DFT results

clean (0001) surface of ruthenium, H2O adsorbed on a full inhibitor layer of hexamethyldisilazane (bound by SiMe3(NHSiMe3) → Si2C6H18N* + ½ H2; 1.9 per nm²), 1.57 nm² cell, gas at 10 Pa by transition-state theory on optB88-vdW//r2SCAN+rVV10 (remark: r2SCAN+rVV10 missed its lab check on layers' densities and losses) -> base-10 logarithm of the equilibrium fractional coverage of the intact adsorbate at 250 °C, without reactions -8.2
amorphous InGaZnO4, O atom (neighbours Ga at 1.96 Å (which has 5 O), Ga at 2.07 Å (5 O), In at 2.21 Å (5 O), In at 2.22 Å (6 O); 3.74 Å from the defect) at interstitial H (charge -1; as H on metal; nearest metals Ga at 1.7 Å, Zn at 1.8 Å, Ga at 2.9 Å, Zn at 2.9 Å and Ga at 3.2 Å) by HSE06 on r2SCAN geometries (remark: such values missed their lab check; a learned potential made the glass; usually not the lowest form at this charge) -> nuclear quadrupole coupling constant C_Q of ¹⁷O 1.86 MHz, η_Q 0.60
unmodified (-111) face of monoclinic-phase HfO2, reaction Hf(OiPr)3* + iPrOH(g) → Hf(OiPr)4* + H* (on O) at a top Hf atom (originally bonded to 6 O), 1.31 nm² cell by HSE06-D3(BJ)//r2SCAN+rVV10 (remark: not checked against measurements; a state may be metastable; crowded by its periodic images; the last uptake includes an O atom's return to its site) -> energy of reaction for ligand uptake -1.11 eV
ZrCl4 adsorbed on α-cristobalite SiO2(101) with 4.9 Si-CH3 per nm², coverage 0.61 per nm², intact by r2SCAN+rVV10 -> Bader charge on the adsorbate (net, positive for electron loss) 0.00 e, adsorption-induced vacuum level shift 0.17 eV